We ran RPBE at r2SCAN's lattice on interstitial H next to interstitial O in HfZrO4 (space group Pc) (polar orthorhombic phase, Hf and Zr in alternate (001) planes, charge +1, at a 3-fold site of O, C1 symmetry, local vibrational mode: the 3rd highest of 4, a bend or wag of H across its bond to O) and found that its harmonic vibrational wavenumber is 937 cm⁻¹. When the gas-phase reaction Co(CO)2(NO)(NMe3) → Co(CO)2(NO) + NMe3 is calculated with r2SCAN-D4//PBE0-D3(BJ) (remark: this method missed its lab check; the program warned about an electronic state), the DH_298 (bond dissociation enthalpy) is 125.5 kJ/mol. We ran transition-state theory on r2SCAN+rVV10 on the reaction [C2H3O2]* + MoCl5 → Cl* + [C2H3O2]MoCl4 at a full inhibitor layer of acetic acid (bound by AcOH + OH* → C2H3O2* + H2O; 3.4 per nm²) on amorphous SiO2 with 4.1 OH/nm² (1.45 nm² periodic slab, gas held at 10 Pa) (remark: not checked against measurements; one patch of a glass that a learned potential made; the slab has a lower form; with estimated vibrations) and found that its Arrhenius activation energy for product desorption into the gas phase at 400 °C is 0.76 eV, its log10(A_des / s⁻¹) for the gaseous product at 400 °C is 18.5 and its log10 k_des (k_des in s⁻¹) for the gaseous product at 400 °C is 12.8. When Fe(Ga) in IGZO (ZnInGaO4) (space group R3m) is calculated with DD-RSH-CAM (remark: this method missed its lab check on levels), the ZPL energy for electron capture by the +1 charge state is 3.23 eV, the lattice relaxation energy for electron capture by the +1 charge state is 1.68 eV, the mean energy of the phonons coupled to electron capture by a center of charge +1 is 41 meV, the lower limit of the Huang-Rhys parameter for electron capture at q = +1 is 41.2, the classical nonradiative multiphonon (NMP) barrier for electron capture in charge state +1 is 0.36 eV and the luminescence band maximum for radiative capture of an electron by the defect with charge +1 is 1.55 eV.